## Ga2SeTe2 monolayer, α-In2Se3 structure, selenium-gallium-tellurium-gallium-tellurium from the bottom, reversed form, fourfold metal above, in the cell of the polar form with fourfold metal below
r²SCAN results
remark: not checked against measurements; the polar form is unstable
voltage of the top-side vacuum with respect to the bottom-side vacuum: 1.352 V

## monolayer PtSe2 on a polar monolayer of CuBiP2Se6, √3×√3 on 1×1 cells, rotated by 30°, the polar layer strained to fit, the polar layer's dipole towards PtSe2, which lies on its side with the Cu
rev-vdW-DF2 results
remark: not checked against measurements
voltage of the top-side vacuum with respect to the bottom-side vacuum: 0.100 V

## monolayer GaSe-type InTe on a polar monolayer of α-In2Se3-type Ga2Se3, √3×√3 on 2×2 cells, rotated by 30°, the polar layer strained to fit, the polar layer's dipole towards GaSe-type InTe, which lies on its fourfold side
HSE06-D3(BJ) on r2SCAN+rVV10 geometries results
remark: not checked against measurements
voltage of the top-side vacuum with respect to the bottom-side vacuum: 1.324 V

## 1L AgScP2S6 (CuInP2S6 prototype), relaxed from a polar start, dipole up
HSE06 on r2SCAN+rVV10 geometries results
remark: not checked against measurements; it has no polar well
voltage of the top-side vacuum with respect to the bottom-side vacuum: 0.001 V

## monolayer boron phosphide on a polar monolayer of α-In2Se3-type Ga2Se3, 2×2 on √3×√3 cells, rotated by 30°, the polar layer strained to fit, the polar layer's dipole towards boron phosphide, which lies on its fourfold side
optB86b-vdW results
remark: not checked against measurements
voltage of the top-side vacuum with respect to the bottom-side vacuum: 1.246 V

## monolayer H-MoTe2 on a polar monolayer of α-In2Se3, 2×2 on √3×√3 cells, rotated by 30°, the polar layer strained to fit, the polar layer's dipole away from H-MoTe2, which lies on its sixfold side
rev-vdW-DF2 results
remark: not checked against measurements; rough, as the gap is nearly or fully closed
voltage of the top-side vacuum with respect to the bottom-side vacuum: -0.634 V